crystal	symmetry	system	theory	remark	result
PdZrAs2	P4/nmm	(100) face, 7.7 Å thick film	optB88-vdW	-	density of states within about 0.2 eV of the Fermi energy 0.637 states/eV per atom
Sr2Ag	I4/mcm	(101) face, 15.8 Å thick film	HSE06	doubtful	density of states within about 0.2 eV of the Fermi energy 0.658 states/eV per atom
LaUAs2	P4/mmm	(110) surface, 5.9 Å film	PBEsol+SOC	-	density of states within about 0.2 eV of the Fermi energy 1.605 states/eV per atom; largest on-site spin moment 2.125 μ_B; maximum on-site orbital magnetic moment (absolute value) 3.326 μ_B
TaW4Mo5	P4/mmm	-	mBEEF	doubtful	density of states within about 0.2 eV of the Fermi energy 0.580 states/eV per atom